Simulation summary

1. a-InGaZnO₄ (low density, 5.53 g/cc), Ga atom (neighbours O at 1.81, 1.82 and 1.83 Å; nearest metal Ga at 2.64 Å; 2.44 Å from the defect) at an O vacancy holding one H (charge 0; as H on metal; the missing O was bonded to 1 In and 2 Ga; nearest metals Ga at 1.6 Å, In at 2.1 Å, Ga at 2.4 Å, In at 3.5 Å and Zn at 3.5 Å): DFT (r2SCAN) (remark: not checked against measurements; a learned potential made the glass; this method's Ga and In couplings were 30 to 70% too small in two measured radicals; the isotropic part lacks core polarization; this form is never the stable one in HSE06) ⁶⁹Ga Fermi-contact hyperfine constant 402 MHz, ⁶⁹Ga hyperfine tensor principal component with the smallest absolute value 352 MHz, ⁶⁹Ga hyperfine principal value (intermediate in magnitude) 359 MHz, principal ⁶⁹Ga HFCC (largest in magnitude) 495 MHz
2. Si(100)(2×1) with two H atoms per dimer (one on each Si), etch step (*Si)2(*SiH)Si(OH) + H2O(g) → (*Si)(*SiH)Si(OH)2 + *SiH (H2O breaking the Si-Si back bond), supercell cross-section 1.18 nm²: HSE06-D3(BJ)//r2SCAN+rVV10 (remark: not checked against measurements) binding energy of the reactant to the surface (negative if bound) -0.48 eV, energy of the product state with respect to the non-interacting reactants -0.19 eV, energy change on forming the product from the separated reactants at the most favourable site identified -0.24 eV
3. gaseous Mo(C4H6)(CO)4⁺, doublet, cation of: (butadiene)tetracarbonylmolybdenum: ωB97X-D3(BJ) Hirshfeld charge q(Mo) 0.39 e, Hirshfeld charge on the butadiene ligand 0.23 e, least positive net Hirshfeld charge on one coordinated CO 0.08 e, most positive Hirshfeld charge on a single CO ligand 0.12 e, Hirshfeld spin density on Mo 0.72, Hirshfeld spin population on the butadiene ligand 0.02
4. a-Ga-Zn-O (cation ratio Ga:Zn = 5:1), O atom (neighbours Ga at 1.83 Å (which has 4 O), Ga at 1.88 Å (3 O), Zn at 2.09 Å (4 O); 2.89 Å from the defect) at an O vacancy (charge +1; the missing O was bonded to 3 Ga; nearest metals Ga at 1.6 Å, Ga at 2.3 Å, Ga at 2.5 Å, Ga at 2.9 Å and Ga at 3.3 Å): DFT (r2SCAN) (remark: a learned potential made the glass; it may ionize in a larger cell; this form is never the stable one in HSE06) Ns↑ − Ns↓ in the atom's PAW sphere 0.007 electrons, l = 1 projected spin population in the atom's PAW augmentation sphere 0.052 electrons
5. clean tungsten (110) surface, reaction [C2H3O2]* + Mo(C6H6)2 → [C2H3O2]Mo(C6H6)* + C6H6 at a full inhibitor layer of acetic acid (bound by AcOH → C2H3O2* + ½ H2; 7.4 per nm²), 10 Pa gas pressure, 1.48 nm² cell: transition-state theory on rev-vdW-DF2//r2SCAN+rVV10 (remark: not checked against measurements; a lower path may exist; a structure isn't fully relaxed; from a constrained structure, not a true saddle; with estimated vibrations) log10 of the reaction probability at 250 °C -24.4
6. gas-phase reaction CH2CHCCH → CHCHCCH + H: rev-vdW-DF2//PBE0-D3(BJ) (remark: not checked against measurements) reaction enthalpy at 298 K 468.5 kJ/mol
7. CH₂C(O)CHC(CH)O on N-precovered Rh(111) (4.0 N/nm²), cell cross-section 1.01 nm^2: r2SCAN+rVV10//rev-vdW-DF2 (remark: the same calculation in rev-vdW-DF2 missed its lab check on clean surfaces; the slab's lower magnetic state isn't used) ΔEf (vs. CH₄(g), H₂O(g), H₂(g)) 6.52 eV, change in adsorption energy relative to the clean surface (positive = weaker binding) 0.49 eV
8. h-BN, Ir-for-B substitution: DD-RSH-CAM nearest-neighbour Ir–N distance, charge state +2 1.84 Å, iridium displacement from the lattice site in the +2 charge state 1.10 Å, nearest-neighbour Ir–N distance, charge state +1 1.87 Å, iridium displacement from the lattice site in the +1 charge state 1.13 Å, nearest-neighbour Ir–N distance, charge state 0 1.93 Å, iridium displacement from the lattice site in the 0 charge state 1.23 Å